{"formula": "Nb2CSe2", "sg": "C2/m", "xc": "HSE06+D3(BJ)", "volume [Å³/atom]": 16.1}
{"formula": "triclinic In7P5Sb2", "sg": "P1, No. 1", "case": "tin replacing indium (site 1 of 7), on 1 of 14 sublattice sites", "xc": "HSE06", "computed widest gap near the Fermi level [eV]": 0.326, "computed gap between filled and empty levels [eV]": 0.000}